DFT results

* orthorhombic SrBi₂Ta₂O₉ (space group #36), (110) surface plane, BiO termination above O: DFT-r2SCAN specific surface energy 1.15 J/m²
* ordered In₀.₅Al₀.₅Cl₂ (space group #62), (001) surface plane, 2 Cl termination above In, Al and Cl, from the bulk band edges: DFT-HSE06 IP 7.03 eV
* La₃CuSnSe₇ (space group #173), La vacancy, Δμ at the growth limit of lowest defect ΔH_f: r²SCAN+rVV10 with HSE06 band edges defect formation energy at the valence band maximum (q = +1) 2.50 eV, defect formation energy at the valence band maximum (q = -2) 3.76 eV, defect formation energy at the valence band maximum (q = -3) 4.86 eV
* In2O3, Br migration by the interstitial mechanism, bixbyite, charge +1: DFT-r2SCAN (remark: this method missed its lab check) three-dimensional diffusion barrier 1.11 eV